HfNbCN (P4/mmm, no. 123); BLYP; density of electronic states g(E) within roughly 0.4 eV on either side of the Fermi level 0.392 states/eV per atom
Zr2Sn2S5Se3, atomically thin sheet; DFT-PBEsol; unit-cell edge length a 6.494 Å; cell length b 7.312 Å; mean nearest-neighbor separation 2.558 Å; thickness excluding van der Waals radii 3.164 Å; average nearest-neighbor distance around Sn (CN = 6) 2.631 Å
TaMo (Cmmm), (010) surface, 9.2 Å film; DFT-PBEsol; work function 4.76 eV
HfTaNbC3 (Imm2, no. 44), (010)-oriented surface, 6.7 Å slab; DFT-PBEsol; γ_surf 1.77 J m⁻²